Computed values

crystal & space group & case & functional & remark & result \\
\hline
Sr2AgAuO4 & C2/m & - & DFT-PBEsol & - & bulk modulus 90 GPa \\
Au$_2$ZnSnTe$_4$ & I-4 & - & B3PW91 & - & volume 31.8 Å³/atom \\
FrLuSe$_2$ & P6$_3$/mmc & - & PET-MAD-S 1.6 (machine-learned potential) & - & bulk modulus 34 GPa \\
Hf$_2$CSi & Pmn2$_1$ & - & DFT-PBEsol & - & volume 15.5 Å³/atom \\
In$_2$GaAlSb$_4$ & R3m & - & PBE0+SOC & - & volume 31.9 Å³/atom \\
Mg$_4$NbPN$_6$ & Cm & - & optPBE-vdW & - & hole mass (harmonic mean over directions) 1.669 m_e \\
NaAcSbH & P-6m2 & +2% uniaxial strain along [0001] & DSH+SOC & - & calculated band gap 1.47 eV \\
SrAg2SiS4 & I222 & - & DFT-r2SCAN & - & transverse speed of sound in a polycrystal 2.127 km/s; elastic Debye temperature 253.5 K \\
NiIn2 & Fm-3m & +2% biaxial strain in the (001) plane & SevenNet-l3i5 (machine-learned potential) & - & volume 20.7 Å³/atom \\
Ru$_7$Ir & P-6m2 & - & DFT-PBEsol & - & volume 13.4 Å³/atom \\
NiAu$_4$ & I4/m & - & EAM (force field) & - & highest zone-centre vibration of the computed cell 152.6 cm⁻¹ \\
Cs$_2$KMoCl$_6$ & Fm-3m & - & OFR2 & - & volume 30.3 Å³/atom \\
LiSb3O4Cl2 & Amm2 & - & DFT (LDA) & doubtful: it includes the strain energy of another functional's geometry & energy of formation -1.65 eV/atom \\
WPd$_3$ & I4/mmm & at 10 GPa & DFT-PBEsol & without LO-TO splitting & top optical phonon 247 cm-1 \\
Ba$_3$MgO & Pm-3m & - & BLYP & - & energy of formation -1.16 eV/atom \\
ScInAl$_2$N$_4$ & Cm & - & optB88-vdW & - & hole mass (harmonic mean over directions) 0.692 m_e \\